Within RPBE on r²SCAN geometries, tantalum in an interstitial position (Ta(i)) in titanium silicide (TiSi2) [No. 70] (remark: not checked against measurements; a lower, disordered structure isn't counted; it pushes an atom of Ti off its site) is found to have a solution energy (against bulk Ta) of 2.81 eV.

Within rev-vdW-DF2 on r²SCAN+rVV10 geometries, one Ne atom in FSG (SiOF) with 7 at.% F (modeled as Si36F8O68) (at one cell's lowest site, centred 3.19 Å from the nearest atom of the undisturbed glass, closest contact Ne to O 3.19 Å) (remark: not checked against measurements; the glass is a bond-switching model) is found to have a solution energy (from the free gas, negative if bound) of -0.11 eV.

Within r²SCAN+rVV10 on rescaled r²SCAN geometries, the S–vacancy complex in Mo [No. 229] (S next to 13 Mo, including the vacancy's formation, S taken from H2S with release of H2) (remark: not checked against measurements) is found to have a solution energy (without zero-point energy) of 1.41 eV and a solution energy (with zero-point energy from r2SCAN) of 1.30 eV.

Within PBEsol on r²SCAN geometries, zinc substituting for aluminum (ZnAl) in NiAl intermetallic [No. 221] (remark: not checked against measurements) is found to have a solution energy (against bulk Zn and bulk Al) of 0.79 eV.

Interstitial Pd in TiN [Fm-3m] was studied in DFT (r2SCAN) (remark: not checked against measurements), where its solution energy (against bulk Pd) equals 10.18 eV.

an extra Ru atom in amorphous TiO2 (charge +4, Fermi level at mid-gap, mean over cells' lowest sites) was studied in HSE06 on r²SCAN geometries (remark: not checked against measurements; a learned potential made the glass), where its solution energy (against a free Ru atom) equals -6.43 eV.

Within PBEsol on r²SCAN geometries, an extra Ca atom in hydrogenated amorphous silicon carbonitride (SiCN:H) with 39% H (charge +1, Fermi level at mid-gap, mean over cells' lowest sites) (remark: not checked against measurements; the glass is a bond-switching model; charge or spin leaves the guest in some cells; the glass settled further in some cells) is found to have a solution energy (against bulk Ca) of 0.13 eV and a solution energy (against a free Ca atom) of -1.97 eV.

Aluminum in an interstitial position (Al(i)) in tantalum nitride (Ta2N) [No. 162] was studied in PBEsol on r²SCAN geometries (remark: not checked against measurements; it pushes an atom of N off its site), where its solution energy (against bulk Al) equals 6.27 eV.

Nickel substituting for aluminum (NiAl) in TiAl3 intermetallic [No. 139] (the lowest of the inequivalent sites) was studied in RPBE on r²SCAN geometries (remark: not checked against measurements), where its solution energy (against bulk Ni and bulk Al) equals 0.39 eV.

an additional thallium atom in the amorphous Si3N4 matrix (charge +3, Fermi level at mid-gap, mean over cells' lowest sites) was studied in DFT (r2SCAN) (remark: not checked against measurements; a learned potential made the glass; charge or spin leaves the guest in some cells; the guest binds to a flaw of the glass in some cells), where its solution energy (against bulk Tl) equals 5.54 eV and its solution energy (against a free Tl atom) equals 3.46 eV.

Sr interstitial in hydrogenated amorphous silicon carbonitride (a-SiCN:H, 39 at.% H) (charge 0, mean over cells' lowest sites) was studied in DD-PBE0 on r²SCAN geometries (remark: not checked against measurements; the glass is a bond-switching model), where its solution energy (against a free Sr atom) equals -2.27 eV.

an additional rhodium atom in the amorphous Ta50C25N25 matrix (relaxed from the largest voids, mean over sites) was studied in PBEsol on r²SCAN geometries (remark: not checked against measurements; a learned potential made the glass; the glass settled further at some sites), where its solution energy (against bulk Rh) equals -0.27 eV.

Within DD-PBE0 on r²SCAN geometries, one additional Ca atom in normal-density a-SiO2 (bond-switching model) (charge +1, Fermi level at mid-gap, mean over cells' lowest sites) (remark: not checked against measurements; the glass is a bond-switching model) is found to have a solution energy (against a free Ca atom) of -2.91 eV.

Within DFT (r2SCAN), a substitutional molybdenum impurity (MoIr) in Ir [No. 225] (remark: not checked against measurements) is found to have a solution energy (against bulk Mo) of -1.29 eV.

Within PBE0-D3(BJ) on r²SCAN+rVV10 geometries, one Ne atom in glassy Si3N4 (at one cell's lowest site, centred 2.69 Å from the nearest atom of the undisturbed glass, closest contact Ne to N 2.72 Å) (remark: not checked against measurements; a learned potential made the glass) is found to have a solution energy (from the free gas, negative if bound) of 0.21 eV.

Within DFT (r2SCAN), the bound F–vacancy pair, with the vacancy on the Al site, in RhAl intermetallic [No. 221] (F next to 8 Rh and 6 Al, including the vacancy's formation, F taken from HF with release of H2, removed Al referred to the pure element) (remark: not checked against measurements) is found to have a solution energy (without zero-point energy) of 4.23 eV and a solution energy (with zero-point energy) of 4.14 eV.